{"compound": "wurtzite GaN", "space_group": "P63mc", "system": "Al on Ga's site next to Ca on Ga's site, charge +1, spin 1, about C1 symmetry, nucleus: Ca with 4 N at 2.19 to 2.27 Å, part of the defect, 2.27 Å from the atom with the most spin", "method": "HSE06", "remark": "the sign means little, as η is near 1", "quadrupole coupling eQVzz/h of ⁴³Ca [MHz]": -3.48, "field-gradient asymmetry η": 0.90}